Computed values

Within HSE, Os on the Al site (OsAl) in wurtzite AlN [P6<sub>3</sub>mc, #186] (charge -1, spin 1, about C3v symmetry, nucleus: Al with 4 N at 1.87 to 1.93 Å, 3.27 Å from the atom with the most spin, mean of 3 alike) is found to have a ²⁷Al quadrupolar coupling constant of 4.85 MHz, an EFG asymmetry (V<sub>xx</sub> − V<sub>yy</sub>)/V<sub>zz</sub> of 0.71, a net unpaired spin inside the atomic Voronoi polyhedron of 0.004 electrons, a s-orbital spin population in the atom's PAW sphere of 0.001 electrons and an integrated p spin density inside the atomic PAW sphere of 0.001 electrons.